First-principles data

compound & space group & case & functional & remark & result \\
\hline
NaICl2 & P6_3/mmc, No. 194 & - & MACE-MPA-0 (machine-learned potential) & - & mean atomic volume 34.8 Å³/atom \\
Ti5MoFe6 & Immm, No. 71 & - & PBEsol & - & mean atomic volume 12.5 Å³/atom \\
hafnium silicate (HfSiO4) & F-43m, No. 216 & [110] axis strained uniaxially by +2.4% & evGW0@r2SCAN & - & computed min. direct gap 7.388 eV \\
Sc2In2Sb3F3 & C2, No. 5 & - & mTASK & doubtful: the gap is so narrow that the bands may be inverted & harmonic mean of the directional hole effective masses 0.393 m_0 \\
MnCo & Pm-3m, No. 221 & - & WC & doubtful: it includes the strain energy of another functional's geometry & formation enthalpy -0.02 eV per atom \\
MgCu2-type erbium dialuminide & - & under biaxial strain of +2.4% in the (001) plane & SevenNet-0 (machine-learned potential) & - & mean atomic volume 20.4 Å³/atom \\
Nb5MoSn2 & P-4m2, No. 115 & - & PBEsol & - & formation enthalpy -0.22 eV per atom \\
Mg2ScSbO6 & R3, No. 146 & - & BEEF-vdW & - & bulk modulus 153 GPa \\